First-principles data

1. OSG network (SiCOH) of composition Si₂₂C₂₂O₃₃H₆₆ with as many CH3 groups as silicon atoms, one HCl molecule, in the limiting constriction of one cell, whose centre lies 1.66 Å from the nearest atom of the undistorted network, shortest contact 1.85 Å for H···H: PBE0-D3(BJ) on r2SCAN+rVV10 geometries (remark: not checked against measurements; the glass is a bond-switching model; a lower path may be missing) barrier to permeation (highest point of the easiest path through the glass, relative to the free gas) 0.10 eV, barrier to diffusion (highest point of the easiest path through the glass, relative to the lowest site) 0.56 eV
2. *CF₃C(O)CC(O)O → *CF₂C(O)CC(O)O + *F over Cu(111): optB88-vdW//rev-vdW-DF2 (remark: not checked against measurements) reaction energy (each species adsorbed separately) 0.64 eV